| compound | case | theory | remark | result |
|---|---|---|---|---|
| hydroxylated (101) surface of α-cristobalite SiO2, 4.9 OH nm⁻², all single silanols | reaction O-Hf(NEtMe)3* + H2O + H2O → O-Hf(NEtMe)2(OH)* + HNEtMe + H2O (co-reactant's ligand exchange; following O-H* + Hf(NEtMe)4 → O-Hf(NEtMe)3* + HNEtMe; the grafted Hf is bonded to one O and one OH of the surface), periodic surface cell, 1.63 nm² | ωB97M-V//r2SCAN+rVV10 | r2SCAN+rVV10 missed its lab check on barriers | activation barrier (from the adsorbed state) 0.53 eV; transition-state energy (relative to the separated reactants) -0.68 eV; reverse barrier (from the adsorbed products) 0.80 eV; overall barrier (largest rise from any state to a later one, desorption included) 1.11 eV |
| Cl-terminated Si(100)-(2×1), one Cl per dimer atom | etch step (*Ge)SiCl3 + Cl(g) → *Ge• + SiCl4(g) (Cl• breaking the last Si-Ge back bond, from the Si side; once the site has reacted with 2 Cl2; Ge in place of three of the site's Si neighbours), 1.18 nm^2 surface supercell | RPBE//r2SCAN+rVV10 | r2SCAN+rVV10 missed its lab check on barriers; a lower path may exist; includes the strain of a crowded layer; semilocal DFT tends to lower or remove radicals' barriers | activation barrier (from the adsorbed state) 0.44 eV |